According to a test of r2SCAN+U's magnetic order (no splitting calculated), Ni1 O4 Te1 in I41md (remark: not an altermagnet) has a HSE06 mean altermagnetic band splitting of 0.000 eV.
According to r2SCAN, the (001) surface of La2Mn4GeSiC2 in Amm2 has a γ_surf of 1.5 J m-2.
According to r2SCAN, Mn1 N5 Zr3 in P1 has a largest site-resolved magnetic moment of 3.22 μB, a magnetic polarization J of 0.00 T and a ferromagnetic stabilization energy relative to the lowest competing magnetic order of -36 meV per magnetic atom.
According to r2SCAN+rVV10, Fe8 Nb1 Zr3(103) in P-4m2 has a γ_surf of 2.7 J m-2.
According to r2SCAN+U, monoclinic bismuth chromite has a K_0 of 140 GPa.
According to r2SCAN, Cs4 F10 Ti1 in C2 has an enthalpy of formation of -2.9 eV/atom.
According to r2SCAN, C1 Li3 Mn1 in P4/nmm has a V/N of 13 Å³/atom.
At the r2SCAN level, Bi1 Nb4 W5 in P4/m shows an enthalpy of formation of 0.1 eV/atom.
At the r2SCAN level, Fe3 Ga1 Sn2 in P6/mmm (remark: not an altermagnet) shows a spin polarisation of the current along its most favourable direction of 0.00 %, a maximum altermagnetic spin splitting of 0.00 eV and a mean altermagnetic spin-splitting energy ⟨ΔE⟩ of 0.000 eV.
At the r2SCAN+U level, NaCu3O4 in Pm-3n shows a density of 5.78 g cm⁻³ and a D(E_F) of 0.187 per eV per atom.
According to DD-r2SCANH with spin-orbit coupling, silver orthovanadate in Pmn21 has a smallest vertical gap relative to the band gap E_g, both from DD-r2SCANH of 0.00 eV.
At the r2SCAN level, Gd2IrO5 in P-1 shows a calculated smallest valence-to-conduction band separation at the same k-point of 0.53 eV.